DFT results

BiYAg$_2$Te$_4$ (space group P2/m) / r2SCAN / average Ag-site bond length (6 nearest neighbors) 3.054 Å
Ag3In2I5 (space group C2/m) / HSE06 / average Ag-site bond length (6 nearest neighbors) 3.142 Å
Sn$_2$AgCsO$_3$ (space group C2) / r2SCAN / average Ag-site bond length (6 nearest neighbors) 2.760 Å
Bi$_2$HgAgAs$_2$ (space group Pm) / PBEsol / average Ag-site bond length (6 nearest neighbors) 2.853 Å